Na2MnO2 (space group Cccm) / r2SCAN meta-GGA / ΔEf -1.58 eV per atom
Mg(OH)2·H2O (space group C2) / rev-vdW-DF2 / ΔEf -1.48 eV per atom
CuNb2BS2 (space group P3m1) / DFT (PBE) / ΔEf -0.76 eV per atom
Nb3In (space group P4/mmm) / r2SCAN meta-GGA / ΔEf -0.09 eV per atom